First-principles data

Formula; Symmetry; System; Theory; Remark; Surface energy σ [J/m²]
Ti5WRu6; Immm; (001) surface, 19.4 Å film; r²SCAN; -; 2.50
ZrIrP; Pnma, #62; (100) surface, d_slab = 9.7 Å; r²SCAN; -; 2.47
KCeSe4; P4/nbm, #125; (100) surface, d_slab = 9.4 Å; PET-OMat-S (machine-learned potential); -; 0.42
hexagonal Laves phase HfFe2; -; (10-10) surface, d_slab = 4.2 Å; GGA-PBEsol; -; 2.77
CaHfO3; R-3, #148; (11-20) surface, d_slab = 8.3 Å; HISS; doubtful: it includes the strain energy of another functional's geometry; 1.43
ZrPbO4; I41/a; (110) surface, 7.4 Å film; MACE-MPA-0 (machine-learned potential); -; 0.86
Ca2Pd3; P4/mbm, #127; (100) surface, d_slab = 14.0 Å; MACE-MPA-0 (machine-learned potential); -; 0.78
Ti2RuB2; P4/mbm; (100) surface, 11.6 Å film; mBEEF; doubtful: it includes the strain energy of another functional's geometry; 3.64
CoNi; P-6m2, #187; (11-20) surface, d_slab = 7.4 Å; PET-OMat-S (machine-learned potential); -; 2.52
HCoO2; R-3m; (10-10) surface, 8.2 Å film; GGA-PBEsol; -; 2.45
YWN3; Ama2, #40; (010) surface, d_slab = 21.7 Å; optPBE-vdW; doubtful: it includes the strain energy of another functional's geometry; 1.18
NaLi2CrO4; I-42m, #121; (100) surface, d_slab = 10.0 Å; HSE; doubtful: it includes the strain energy of another functional's geometry; 0.63
Al2NP; Pmc21, #26; (110) surface, d_slab = 9.0 Å; PET-OMAD-S+D3(BJ) (machine-learned potential); -; 1.31
ordered HgS0.5Te0.5; I-42d, #122; (110) surface, d_slab = 8.8 Å; PET-MAD-S 1.6 (machine-learned potential); -; 0.19
VWPd4; P4/mmm; (110) surface, 7.7 Å film; HSE; doubtful: it includes the strain energy of another functional's geometry; 1.98
Zr6NbRh5; Immm, #71; (001) surface, d_slab = 6.9 Å; r²SCAN+SOC; doubtful: it includes the strain energy of another functional's geometry; 1.68
TaNb2Mo3; Amm2, #38; (110) surface, d_slab = 7.8 Å; r²SCAN+SOC; doubtful: it includes the strain energy of another functional's geometry; 3.02
CdSn4Se5; I4/mmm, #139; (100) surface, d_slab = 8.4 Å; PET-OMat-S (machine-learned potential); -; 0.13
Nb2MoGe6; C222, #21; (001) surface, d_slab = 6.7 Å; HSE; doubtful: it includes the strain energy of another functional's geometry; 1.95
ZrSe2; Pca21, #29; (100) surface, d_slab = 13.3 Å; r²SCAN; -; 0.80
MnFeHfSi2; I-4m2, #119; (100) surface, d_slab = 7.4 Å; LDA; doubtful: it includes the strain energy of another functional's geometry; 2.77
VMnRuCo; F-43m, #216; (110) surface, d_slab = 8.2 Å; optB86b-vdW; doubtful: it includes the strain energy of another functional's geometry; 2.72
MgIr2In; Fm-3m, #225; (110) surface, d_slab = 8.9 Å; HSE; doubtful: it includes the strain energy of another functional's geometry; 1.90
Mg3Y3Au2Ga; P-62m, #189; (10-10) surface, d_slab = 13.1 Å; HSE; doubtful: it includes the strain energy of another functional's geometry; 1.31
In3P2Sb; Cmc21; (110) surface, 8.4 Å film; r²SCAN; -; 0.49
CdSnZn2Te4; I-4, #82; (100) surface, d_slab = 9.8 Å; HSE; -; 0.26
Ta4Rh5In; P4/mmm; (101) surface, 8.5 Å film; MS0; doubtful: it includes the strain energy of another functional's geometry; 2.63
ordered Rb0.5K0.5C; Pnma, #62; (010) surface, d_slab = 8.6 Å; PET-MAD-S 1.6 (machine-learned potential); -; 0.28
HfZr2SiC4; P3m1; (11-20) surface, 5.2 Å film; r²SCAN; -; 1.74
Au2AgSn4; R-3m; (10-11) surface, 11.6 Å film; PET-MAD-S 1.6 (machine-learned potential); -; 0.59
Tl2MnSnCl6; R-3, #148; (11-20) surface, d_slab = 11.1 Å; GGA-PBEsol; not the ground state; 0.12
V2MnRu3; P4/mmm, #123; (101) surface, d_slab = 5.7 Å; r²SCAN; not the ground state; 2.85